First-principles data

cubic RbCdCl3 (Pm-3m), on the lattice of CsCdCl3 | PET-OMAD-S (machine-learned potential) | bulk modulus K 30 GPa
Pd | SCAN | bulk modulus K 194 GPa; vs experiment: bulk modulus 195 GPa (corrected for zero-point effects)